Computed values

According to MACE-MPA-0 (machine-learned potential), Ti2V4MoWC4 (space group Cm) has a cell volume per atom of 11.8 Å³ per atom. At the BEEF-vdW level, Co2NiAl (space group Fm-3m) (-1.6% uniaxial strain along [111]) shows a cell volume per atom of 11.3 Å³ per atom. According to r²SCAN, Hg6Se5Te (space group P-3m1) has a cell volume per atom of 24.5 Å³ per atom. At the HSE level, Nb2CuAl3 (space group R-3m) shows a cell volume per atom of 15.0 Å³ per atom. At the GGA-PBEsol level, CaFeBi2O6 (space group R3) shows a cell volume per atom of 13.0 Å³ per atom. At the GGA-PBEsol level, CrFe2Ru (space group I4/mmm) (remark: doubtful) shows a cell volume per atom of 11.3 Å³ per atom. According to GGA-PBEsol, CaYCo (space group Cmcm) (collinear AFM, moments changing sign from one (001) plane to the next) has a cell volume per atom of 25.8 Å³ per atom. According to r²SCAN, SrCaAg2AsP (space group P-3m1) (+3% isotropic strain within the (0001) plane) has a cell volume per atom of 23.7 Å³ per atom.